DFT results

Calculations on Bi1 La2 O2 (Cmce) with r²SCAN+rVV10 yield a ΔE_f of -2.98 eV per atom.
With r²SCAN+rVV10, we obtain for chalcopyrite ZnSiAs2 a ΔE_f of -0.27 eV per atom. Experiment gives ZnSiAs2 (I-42d) a formation enthalpy of -92.9 kJ/mol.
With r²SCAN, we obtain for O7 V6 (Fm-3m) a ΔE_f of -2.37 eV per atom.
With r²SCAN+U, we obtain for ilmenite-type LiAsO3 (R-3) a ΔE_f of -1.80 eV per atom.
Calculations on Rb8Au2O (Cmmm) with r²SCAN yield a ΔE_f of -0.42 eV per atom.
Calculations on Bi6 Ge1 I2 Te9 (P-3m1) with r²SCAN+rVV10 yield a ΔE_f of -0.27 eV per atom.
With r²SCAN, we obtain for Mo2 S1 (P4/nmm) a ΔE_f of -0.24 eV per atom.
Calculations on Ba1 Bi1 (P-62m) with r²SCAN+rVV10 yield a ΔE_f of -1.09 eV per atom.
With r²SCAN, we obtain for Al3 O6 Sr1 Tl1 (P-43m) a ΔE_f of -2.90 eV per atom.
Calculations on AlP (Ima2) with r²SCAN yield a ΔE_f of -0.62 eV per atom. In experiments on AlP (sphalerite, F-43m), the formation enthalpy is -166.6 kJ/mol.
With PBE0, we obtain for PbZrO3 (Pbam) a ΔE_f of -2.56 eV per atom.
With r²SCAN, we obtain for Ag1 B2 Li1 S4 (I-4) a ΔE_f of -0.62 eV per atom.
Calculations on N5 Sc4 Ta1 (I4/m) with r²SCAN yield a ΔE_f of -2.04 eV per atom.
With r²SCAN, we obtain for CaCu2O2 (I41/amd) a ΔE_f of -1.54 eV per atom.
With r²SCAN, we obtain for Mo2 Si1 (I4/mcm) a ΔE_f of -0.32 eV per atom.
Calculations on Tl2Ti2O7 (Fd-3m) with r²SCAN yield a ΔE_f of -2.09 eV per atom.
With r²SCAN, we obtain for Li1 O6 Sc1 Ti2 (R3) a ΔE_f of -3.30 eV per atom.
With r²SCAN, we obtain for B1 Re2 W1 (Cmcm) a ΔE_f of -0.25 eV per atom.
With r²SCAN, we obtain for C1 La4 N2 O1 (R-3m) a ΔE_f of -1.56 eV per atom.
Calculations on cubic Laves phase UMn2 with r²SCAN yield a ΔE_f of 0.05 eV per atom.
Calculations on Os3 Ti4 (R-3) with r²SCAN yield a ΔE_f of -0.70 eV per atom.
Calculations on In6 Se4 Te11 (Cm) with r²SCAN+rVV10 yield a ΔE_f of -0.36 eV per atom.
With r²SCAN+rVV10, we obtain for AgHgCdInS4 (I-4) a ΔE_f of -0.52 eV per atom.
Calculations on GeSb2O5 (Cmc21) with vdW-DF-cx yield a ΔE_f of -1.47 eV per atom.
Calculations on Sc3SnB (Pm-3m) with PBEsol yield a ΔE_f of -0.64 eV per atom.
Calculations on rutile VO2 (P42/mnm) with r²SCAN yield a ΔE_f of -2.62 eV per atom. Experimentally, VO2 (P42/mnm) has a formation enthalpy of -713 kJ/mol (tetragonal).
Calculations on In1 N1 (F-43m) with r²SCAN yield a ΔE_f of -0.09 eV per atom. Experiment gives In1 N1 (P63mc) a formation enthalpy of -4.2 kcal/mol (298 K).
With r²SCAN, we obtain for Fe3Pd (P4/mmm) a ΔE_f of -0.05 eV per atom.
With r²SCAN, we obtain for Hf1 N2 Ti1 (R-3m) a ΔE_f of -1.91 eV per atom.
With HSEsol, we obtain for B8 MgTe a ΔE_f of -1.01 eV per atom. Measurements on MgTe (wurtzite (B4), P63mc) find a formation enthalpy of -208 kJ/mol (298 K).
Calculations on TaMo3 (Imma) with r²SCAN yield a ΔE_f of -0.14 eV per atom.
Calculations on OsSiS (Pmn21) with r²SCAN+rVV10 yield a ΔE_f of -0.43 eV per atom.